DFT results

Compound; Space group; Case; Functional; Result; experiment
rhombohedral InGa3Sb3As; R3m; -3% uniaxial deformation along [11-20], cell otherwise fixed; HSE06 hybrid DFT; calculated Eg (direct) 0.575 eV; -
tetragonal stannous telluride; I4/mmm; with the lattice vectors of PbTe; r2SCAN+rVV10; calculated Eg (direct) 0.759 eV; unstrained SnTe (rock-salt, Fm-3m): band gap = 0.3 eV (0 K, direct)
monoclinic BaCaAl4O8; Pm; under biaxial strain of -2.25% in the (100) plane, other dimensions fixed; HSE06 hybrid DFT; "calculated Eg (direct) 6.317 eV; median optical transition energy E_med 14.30 eV; energy relative to the unstrained structure 13.02 meV per atom; mean in-plane stress σ∥ (positive = tensile) -8.421 GPa"; -
cubic Cs3InBr6; Fm-3m; -; r2SCAN meta-GGA; calculated Eg (direct) 3.393 eV; -
KTlO; C2/m; +0.8% uniaxial strain along [100]; GW (G0W0 from HSE06); calculated Eg (direct) 2.973 eV; -
monoclinic C6H6N2O4S; Cc; -; AK13; calculated Eg (direct) 3.212 eV; -
monoclinic Ge2H12B2N2; P21/c; -; evGW0@r2SCAN; calculated Eg (direct) 6.802 eV; -
monoclinic C6H14O5; C2; -; HSE06+D3(BJ); "calculated Eg (direct) 7.651 eV; directional harmonic mean hole mass ⟨1/mh*⟩⁻¹ 2.365 m0"; -
trigonal Li2Ti7Nb6O30; P3; -4.5% axial strain in the [1-100] direction; SCAN+rVV10; calculated Eg (direct) 2.978 eV; -
LiVPtHg; F-43m; on the lattice of LiVPtZn; HSE06 hybrid DFT; "calculated Eg (direct) 0.941 eV; shear modulus (VRH average) 50.45 GPa; E_VRH 142.2 GPa; elastic stiffness constant C11 286.7 GPa; elastic stiffness constant C12 248.6 GPa; elastic stiffness constant C44 94.54 GPa"; -
InSiTe3; -; nanosheet, biaxial in-plane strain ε = -3%; HSEsol; calculated Eg (direct) 1.453 eV; -
rhombohedral FrNa2Ag3Sb2; R-3m; -; HSE06 hybrid DFT; calculated Eg (direct) 1.171 eV; -
orthorhombic ordered K0.25Na0.75I; Cmmm; -; HSE06 hybrid DFT; calculated Eg (direct) 4.561 eV; -
rhombohedral Ge2S3H2; R-3; pressure: 1.5 GPa; RS-DDH; calculated Eg (direct) 3.952 eV; -
calcite-type gallium orthoborate; -; with the lattice vectors of IrBO3; RS-DDH; "calculated Eg (direct) 6.188 eV; median optical transition energy E_med 13.67 eV"; -
monoclinic Tl2BaCd2Se4; C2/m; -; vdW-DF-cx; calculated Eg (direct) 1.536 eV; -